orthorhombic W$_{10}$GeSi$_5$ in Fmm2, +1.2% [010] uniaxial strain; PBEsol; length of lattice vector a: 4.922 Å; length of lattice vector b: 13.76 Å; lattice parameter c: 13.61 Å; crystallographic density D$_x$: 14.78 g/cm^3; average distance from each atom to its closest neighbor: 2.514 Å; minimum distance from Si to its nearest neighbors: 2.461 Å
tetragonal TiNbO$_4$ in I$\bar{4}$m2, ε$_{biax}$ = -1.2% in the (001) plane; MACE-MPA-0 (machine-learned potential); strain-induced change in total energy: 3.305 meV/atom; mean in-plane stress σ$_∥$ (positive = tensile): -3.569 GPa
TlSe-type InGaSe2 in I4/mcm, -1.5% biaxial strain in the (110) plane; LDA; calculated energy band gap: 0.00 eV
trigonal K$_3$LiCr$_2$O$_8$ in P$\bar{3}$m1; PET-OMat-S+D3(BJ) (machine-learned potential); elastic constant C$_{44}$: 11.48 GPa; Poisson's ratio ν$_H$ in the Hill approximation: 0.320; longitudinal sound speed in the polycrystalline material: 4.460 km/s; S-wave velocity of the polycrystalline material: 2.294 km/s; θ$_D$ from elastic constants: 311.2 K